{"formula": "Ti8IrSi2", "sg": "C2/m", "xc": "r2SCAN", "Re(ε) at 633 nm": 1.2, "imaginary permittivity ε″ at 633 nm": 22}
{"formula": "ordered Ta₂.₅Nb₂.₅W", "sg": "C2/m", "xc": "r2SCAN", "Re(ε) at 633 nm": -0.82, "imaginary permittivity ε″ at 633 nm": 17}